Calculated properties

the reaction HCOOH* → CHOH* + O* on Ru(0001) precovered with 1.3 hfac per nm², 1.59 nm² cell, hfac: hexafluoroacetylacetonate; rev-vdW-DF2 (remark: this method missed its lab check on clean surfaces' barriers; the clean surface's cell may differ in width); difference in gas-referenced transition-state energy between the covered and clean surfaces (covered − clean) 0.05 eV
Mo(acac)3* → Mo(acac)2* + acac* on B-precovered Mo(110) (24.0 B/nm²), 1.75 nm² cell, acac: acetylacetonate; RPBE//rev-vdW-DF2 (remark: the search may have missed a lower arrangement of the layer; DFT didn't follow the whole path; it binds differently on the clean surface); difference in gas-referenced transition-state energy between the covered and clean surfaces (covered − clean) 1.34 eV
reaction N2H4* → 2 NH2* on Rh(211) precovered with 1.7 hfac per nm², 1.78 nm² cell, hfac: hexafluoroacetylacetonate; rev-vdW-DF2 (remark: this method missed its lab check on clean surfaces' barriers; the layer has a lower arrangement that the search missed; the search may have missed a lower arrangement of the layer; the clean surface's cell may differ in width); difference in gas-referenced transition-state energy between the covered and clean surfaces (covered − clean) -0.39 eV
reaction N2H4* → 2 NH2* on Ir(111) precovered with 1.9 (EtCp) per nm², 1.61 nm² cell; RPBE//rev-vdW-DF2 (remark: the clean surface's cell may differ in width); difference in gas-referenced transition-state energy between the covered and clean surfaces (covered − clean) 0.52 eV
the reaction Cu(hfac)(cod)* → Cu(cyclo[CH2CH2CHCHCH2CHCHCH])(hfac)* + H* on Al-terminated θ-CuAl2(001) precovered with 1.6 hfac per nm², 1.83 nm² cell, cod: 1,5-cyclooctadiene, hfac: hexafluoroacetylacetonate; RPBE//rev-vdW-DF2 (remark: the barrier may be far too high, as the path may not begin at the reactant's lowest pose; the surface itself rearranges; the layer rearranges into a higher form than its reference, and a lower one may exist; the barrier may be too low, as DFT didn't follow the whole path; it binds differently on the clean surface); difference in gas-referenced transition-state energy between the covered and clean surfaces (covered − clean) 1.74 eV
reaction Mo((CH3)3CN)2(N(CH3)2)2* → Mo(CH3C(CH2)(CH3)N)((CH3)3CN)(N(CH3)2)2* + H* on Si-terminated tetragonal MoSi2(112) precovered with 19.4 Mo per nm², 1.65 nm² cell; RPBE//rev-vdW-DF2 (remark: the clean surface was searched harder than the layer; it binds differently on the clean surface); difference in gas-referenced transition-state energy between the covered and clean surfaces (covered − clean) -2.86 eV